Simulation summary

| crystal | case | method | d_min(Al–O) [angstrom] | length of the longest aluminum–oxygen bond [angstrom] | substrate–adsorbate bond distance d(Al–O) [angstrom] |
|---|---|---|---|---|---|
| bare α-Al2O3(0001) | surface Al atom (bonded to 3 O, and to O of the adsorbate; 0.3 Å above the adsorbate-free surface's top heavy atom) beside intact adsorbed MeOH, coverage 0.73 per nm² | r²SCAN+rVV10 | 1.71 | 1.72 | 1.90 |